DFT results

NaBi2 in Fd-3m, no. 227 was studied in DFT (LDA), where its cell volume per atom equals 33.0 Å^3/atom.